Relaxed structures from a DFT study of SiC (F-43m); in shear on (110) along [1-10]

They can include metastable forms, forms that only their symmetry keeps from distorting, and reference structures, such as a clean host or a free molecule. Many lattices were held, and may come from another functional.

The crystal (SiC), relaxed in r2SCAN with its shear strain held at 1.4% and its other strains free:
{"group": "F222", "cell": {"a": 4.324, "b": 4.356, "c": 4.385}, "sites": [["C", "4b", 0, 0, 0.5], ["Si", "4c", 0.25, 0.25, 0.25]]}

The crystal (SiC), relaxed in r2SCAN with its shear strain held at 3.5% and its other strains free:
{"group": "C2", "cell": {"a": 4.276, "b": 4.36, "c": 3.077, "beta": 133.98}, "sites": [["C", "2b", 0, 0.75, 0.5], ["Si", "2a", 0, 0, 0]]}

The crystal (SiC), relaxed in r2SCAN with its shear strain held at 7% and its other strains free:
{"group": "C2", "cell": {"a": 4.193, "b": 4.375, "c": 3.07, "beta": 132.91}, "sites": [["C", "2b", 0, 0.7499, 0.5], ["Si", "2a", 0, 0.0001, 0]]}

The crystal (SiC), relaxed in r2SCAN with its shear strain held at 10.5% and its other strains free:
{"group": "C2", "cell": {"a": 4.105, "b": 4.398, "c": 3.06, "beta": 131.8}, "sites": [["C", "2b", 0, 0.7498, 0.5], ["Si", "2a", 0, 0.0002, 0]]}

The crystal (SiC), relaxed in r2SCAN with its shear strain held at 14% and its other strains free:
{"group": "C2", "cell": {"a": 4.013, "b": 4.43, "c": 3.045, "beta": 130.64}, "sites": [["C", "2b", 0, 0.7496, 0.5], ["Si", "2a", 0, 0.0004, 0]]}

The crystal (SiC), relaxed in r2SCAN with its shear strain held at 17.5% and its other strains free:
{"group": "C2", "cell": {"a": 3.919, "b": 4.466, "c": 3.029, "beta": 129.44}, "sites": [["C", "2b", 0, 0.7494, 0.5], ["Si", "2a", 0, 0.0006, 0]]}

The crystal (SiC), relaxed in r2SCAN with its shear strain held at 21% and its other strains free:
{"group": "C2", "cell": {"a": 3.824, "b": 4.506, "c": 3.011, "beta": 128.19}, "sites": [["C", "2b", 0, 0.7492, 0.5], ["Si", "2a", 0, 0.0008, 0]]}

The crystal (SiC), relaxed in r2SCAN with its shear strain held at 24.5% and its other strains free:
{"group": "C2", "cell": {"a": 3.727, "b": 4.548, "c": 2.992, "beta": 126.89}, "sites": [["C", "2b", 0, 0.7489, 0.5], ["Si", "2a", 0, 0.0011, 0]]}

The crystal (SiC), relaxed in r2SCAN with its shear strain held at 28% and its other strains free:
{"group": "C2", "cell": {"a": 3.63, "b": 4.59, "c": 2.971, "beta": 125.51}, "sites": [["C", "2a", 0, 0.7486, 0], ["Si", "2b", 0, 0.0014, 0.5]]}

The crystal (SiC), relaxed in r2SCAN with its shear strain held at 31.5% and its other strains free:
{"group": "C2", "cell": {"a": 3.536, "b": 4.631, "c": 2.949, "beta": 124.04}, "sites": [["C", "2b", 0, 0.7481, 0.5], ["Si", "2a", 0, 0.0019, 0]]}

The crystal (SiC), relaxed in r2SCAN with its shear strain held at 35% and its other strains free:
{"group": "C2", "cell": {"a": 3.442, "b": 4.675, "c": 2.926, "beta": 122.47}, "sites": [["C", "2b", 0, 0.7475, 0.5], ["Si", "2a", 0, 0.0025, 0]]}

The crystal (SiC), relaxed in r2SCAN with its shear strain held at 38.5% and its other strains free:
{"group": "C2", "cell": {"a": 3.35, "b": 4.724, "c": 2.903, "beta": 120.84}, "sites": [["C", "2b", 0, 0.7468, 0.5], ["Si", "2a", 0, 0.0032, 0]]}

The crystal (SiC), relaxed in r2SCAN with its shear strain held at 42% and its other strains free:
{"group": "C2", "cell": {"a": 3.258, "b": 4.773, "c": 2.879, "beta": 119.12}, "sites": [["C", "2b", 0, 0.7459, 0.5], ["Si", "2a", 0, 0.0041, 0]]}

The crystal (SiC), relaxed in r2SCAN with its shear strain held at 45.5% and its other strains free:
{"group": "C2", "cell": {"a": 3.171, "b": 4.819, "c": 2.852, "beta": 117.24}, "sites": [["C", "2b", 0, 0.7446, 0.5], ["Si", "2a", 0, 0.0054, 0]]}

The crystal (SiC), relaxed in r2SCAN with its shear strain held at 52.5% and its other strains free:
{"group": "C2", "cell": {"a": 3.017, "b": 4.902, "c": 2.794, "beta": 112.98}, "sites": [["C", "2b", 0, 0.7404, 0.5], ["Si", "2a", 0, 0.0096, 0]]}

The crystal (SiC), relaxed in r2SCAN with its shear strain held at 56% and its other strains free:
{"group": "C2", "cell": {"a": 2.955, "b": 4.938, "c": 2.752, "beta": 110.35}, "sites": [["C", "2a", 0, 0.736, 0], ["Si", "2b", 0, 0.014, 0.5]]}

The crystal (SiC), relaxed in r2SCAN with its shear strain held at 49% and its other strains free:
{"group": "C2", "cell": {"a": 3.09, "b": 4.861, "c": 2.826, "beta": 115.23}, "sites": [["C", "2b", 0, 0.7429, 0.5], ["Si", "2a", 0, 0.0071, 0]]}

The crystal (SiC), relaxed in PBEsol with its shear strain held at 1.4% and its other strains free:
{"group": "F222", "cell": {"a": 4.328, "b": 4.36, "c": 4.389}, "sites": [["C", "4b", 0, 0, 0.5], ["Si", "4c", 0.25, 0.25, 0.25]]}

The crystal (SiC), relaxed in PBEsol with its shear strain held at 3.5% and its other strains free:
{"group": "C2", "cell": {"a": 4.28, "b": 4.364, "c": 3.08, "beta": 133.98}, "sites": [["C", "2b", 0, 0.75, 0.5], ["Si", "2a", 0, 0, 0]]}

The crystal (SiC), relaxed in PBEsol with its shear strain held at 7% and its other strains free:
{"group": "C2", "cell": {"a": 4.196, "b": 4.38, "c": 3.073, "beta": 132.91}, "sites": [["C", "2b", 0, 0.7499, 0.5], ["Si", "2a", 0, 0.0001, 0]]}

The crystal (SiC), relaxed in PBEsol with its shear strain held at 10.5% and its other strains free:
{"group": "C2", "cell": {"a": 4.108, "b": 4.405, "c": 3.062, "beta": 131.81}, "sites": [["C", "2b", 0, 0.7497, 0.5], ["Si", "2a", 0, 0.0003, 0]]}

The crystal (SiC), relaxed in PBEsol with its shear strain held at 14% and its other strains free:
{"group": "C2", "cell": {"a": 4.015, "b": 4.436, "c": 3.048, "beta": 130.66}, "sites": [["C", "2b", 0, 0.7495, 0.5], ["Si", "2a", 0, 0.0005, 0]]}

The crystal (SiC), relaxed in PBEsol with its shear strain held at 17.5% and its other strains free:
{"group": "C2", "cell": {"a": 3.92, "b": 4.474, "c": 3.031, "beta": 129.47}, "sites": [["C", "2b", 0, 0.7493, 0.5], ["Si", "2a", 0, 0.0007, 0]]}

The crystal (SiC), relaxed in PBEsol with its shear strain held at 21% and its other strains free:
{"group": "C2", "cell": {"a": 3.821, "b": 4.517, "c": 3.011, "beta": 128.22}, "sites": [["C", "2b", 0, 0.749, 0.5], ["Si", "2a", 0, 0.001, 0]]}

The crystal (SiC), relaxed in PBEsol with its shear strain held at 24.5% and its other strains free:
{"group": "C2", "cell": {"a": 3.722, "b": 4.56, "c": 2.992, "beta": 126.93}, "sites": [["C", "2b", 0, 0.7487, 0.5], ["Si", "2a", 0, 0.0013, 0]]}

The crystal (SiC), relaxed in PBEsol with its shear strain held at 28% and its other strains free:
{"group": "C2", "cell": {"a": 3.623, "b": 4.604, "c": 2.971, "beta": 125.57}, "sites": [["C", "2b", 0, 0.7483, 0.5], ["Si", "2a", 0, 0.0017, 0]]}

The crystal (SiC), relaxed in PBEsol with its shear strain held at 31.5% and its other strains free:
{"group": "C2", "cell": {"a": 3.525, "b": 4.648, "c": 2.949, "beta": 124.12}, "sites": [["C", "2a", 0, 0.7478, 0], ["Si", "2b", 0, 0.0022, 0.5]]}

The crystal (SiC), relaxed in PBEsol with its shear strain held at 35% and its other strains free:
{"group": "C2", "cell": {"a": 3.427, "b": 4.697, "c": 2.926, "beta": 122.61}, "sites": [["C", "2a", 0, 0.7472, 0], ["Si", "2b", 0, 0.0028, 0.5]]}

The crystal (SiC), relaxed in PBEsol with its shear strain held at 38.5% and its other strains free:
{"group": "C2", "cell": {"a": 3.328, "b": 4.75, "c": 2.904, "beta": 121.06}, "sites": [["C", "2b", 0, 0.7464, 0.5], ["Si", "2a", 0, 0.0036, 0]]}

The crystal (SiC), relaxed in PBEsol with its shear strain held at 42% and its other strains free:
{"group": "C2", "cell": {"a": 3.232, "b": 4.799, "c": 2.882, "beta": 119.42}, "sites": [["C", "2b", 0, 0.7455, 0.5], ["Si", "2a", 0, 0.0045, 0]]}

The crystal (SiC), relaxed in PBEsol with its shear strain held at 45.5% and its other strains free:
{"group": "C2", "cell": {"a": 3.142, "b": 4.846, "c": 2.858, "beta": 117.6}, "sites": [["C", "2b", 0, 0.7441, 0.5], ["Si", "2a", 0, 0.0059, 0]]}

The crystal (SiC), relaxed in PBEsol with its shear strain held at 52.5% and its other strains free:
{"group": "C2", "cell": {"a": 2.977, "b": 4.938, "c": 2.801, "beta": 113.4}, "sites": [["C", "2b", 0, 0.7399, 0.5], ["Si", "2a", 0, 0.0101, 0]]}

The crystal (SiC), relaxed in PBEsol with its shear strain held at 49% and its other strains free:
{"group": "C2", "cell": {"a": 3.055, "b": 4.893, "c": 2.831, "beta": 115.62}, "sites": [["C", "2b", 0, 0.7424, 0.5], ["Si", "2a", 0, 0.0076, 0]]}

The crystal (SiC), relaxed in RPBE with its shear strain held at 1.4% and its other strains free:
{"group": "F222", "cell": {"a": 4.367, "b": 4.399, "c": 4.429}, "sites": [["C", "4b", 0, 0, 0.5], ["Si", "4c", 0.25, 0.25, 0.25]]}

The crystal (SiC), relaxed in RPBE with its shear strain held at 3.5% and its other strains free:
{"group": "C2", "cell": {"a": 4.319, "b": 4.404, "c": 3.108, "beta": 133.98}, "sites": [["C", "2b", 0, 0.75, 0.5], ["Si", "2a", 0, 0, 0]]}

The crystal (SiC), relaxed in RPBE with its shear strain held at 7% and its other strains free:
{"group": "C2", "cell": {"a": 4.235, "b": 4.419, "c": 3.101, "beta": 132.91}, "sites": [["C", "2b", 0, 0.7499, 0.5], ["Si", "2a", 0, 0.0001, 0]]}

The crystal (SiC), relaxed in RPBE with its shear strain held at 10.5% and its other strains free:
{"group": "C2", "cell": {"a": 4.146, "b": 4.442, "c": 3.09, "beta": 131.8}, "sites": [["C", "2b", 0, 0.7497, 0.5], ["Si", "2a", 0, 0.0003, 0]]}

The crystal (SiC), relaxed in RPBE with its shear strain held at 14% and its other strains free:
{"group": "C2", "cell": {"a": 4.053, "b": 4.474, "c": 3.076, "beta": 130.64}, "sites": [["C", "2b", 0, 0.7496, 0.5], ["Si", "2a", 0, 0.0004, 0]]}

The crystal (SiC), relaxed in RPBE with its shear strain held at 17.5% and its other strains free:
{"group": "C2", "cell": {"a": 3.958, "b": 4.511, "c": 3.059, "beta": 129.44}, "sites": [["C", "2b", 0, 0.7494, 0.5], ["Si", "2a", 0, 0.0006, 0]]}

The crystal (SiC), relaxed in RPBE with its shear strain held at 21% and its other strains free:
{"group": "C2", "cell": {"a": 3.861, "b": 4.551, "c": 3.04, "beta": 128.19}, "sites": [["C", "2b", 0, 0.7491, 0.5], ["Si", "2a", 0, 0.0009, 0]]}

The crystal (SiC), relaxed in RPBE with its shear strain held at 24.5% and its other strains free:
{"group": "C2", "cell": {"a": 3.762, "b": 4.594, "c": 3.019, "beta": 126.88}, "sites": [["C", "2b", 0, 0.7488, 0.5], ["Si", "2a", 0, 0.0012, 0]]}

The crystal (SiC), relaxed in RPBE with its shear strain held at 28% and its other strains free:
{"group": "C2", "cell": {"a": 3.663, "b": 4.636, "c": 2.998, "beta": 125.5}, "sites": [["C", "2a", 0, 0.7484, 0], ["Si", "2b", 0, 0.0016, 0.5]]}

The crystal (SiC), relaxed in RPBE with its shear strain held at 31.5% and its other strains free:
{"group": "C2", "cell": {"a": 3.565, "b": 4.68, "c": 2.975, "beta": 124.04}, "sites": [["C", "2a", 0, 0.748, 0], ["Si", "2b", 0, 0.002, 0.5]]}

The crystal (SiC), relaxed in RPBE with its shear strain held at 35% and its other strains free:
{"group": "C2", "cell": {"a": 3.468, "b": 4.727, "c": 2.952, "beta": 122.5}, "sites": [["C", "2b", 0, 0.7473, 0.5], ["Si", "2a", 0, 0.0027, 0]]}

The crystal (SiC), relaxed in RPBE with its shear strain held at 38.5% and its other strains free:
{"group": "C2", "cell": {"a": 3.37, "b": 4.778, "c": 2.929, "beta": 120.92}, "sites": [["C", "2b", 0, 0.7466, 0.5], ["Si", "2a", 0, 0.0034, 0]]}

The crystal (SiC), relaxed in RPBE with its shear strain held at 42% and its other strains free:
{"group": "C2", "cell": {"a": 3.274, "b": 4.83, "c": 2.906, "beta": 119.25}, "sites": [["C", "2b", 0, 0.7457, 0.5], ["Si", "2a", 0, 0.0043, 0]]}

The crystal (SiC), relaxed in RPBE with its shear strain held at 45.5% and its other strains free:
{"group": "C2", "cell": {"a": 3.183, "b": 4.877, "c": 2.88, "beta": 117.41}, "sites": [["C", "2a", 0, 0.7444, 0], ["Si", "2b", 0, 0.0056, 0.5]]}

The crystal (SiC), relaxed in RPBE with its shear strain held at 52.5% and its other strains free:
{"group": "C2", "cell": {"a": 3.023, "b": 4.966, "c": 2.823, "beta": 113.18}, "sites": [["C", "2b", 0, 0.7403, 0.5], ["Si", "2a", 0, 0.0097, 0]]}

The crystal (SiC), relaxed in RPBE with its shear strain held at 49% and its other strains free:
{"group": "C2", "cell": {"a": 3.098, "b": 4.923, "c": 2.853, "beta": 115.41}, "sites": [["C", "2b", 0, 0.7427, 0.5], ["Si", "2a", 0, 0.0073, 0]]}
